Task: estimate the PBE+D3(BJ) result for a sheet of Ga2TeSe (space group R3m) (2 layers) (remark: doubtful).
Answer: electron affinity 3.87 eV

Q: What does PBE+D3(BJ) give for a sheet of Sr2CuO2I2?
A: The work function is 6.00 eV.